With DFT-r2SCAN, we obtain for Si diffusion along the Σ9 (221)[1-10] STGB in fcc Cu (remark: this method missed its lab check) a Si–V pair migration energy along [1-10] (Cu sites) of 0.59 eV, a Si–V pair migration energy along [11-4] (Cu sites) of 0.84 eV, a migration activation energy Em of interstitial(cy) Si parallel to [1-10] of 0.49 eV and a migration activation energy Em of interstitial(cy) Si parallel to [11-4] of 0.72 eV.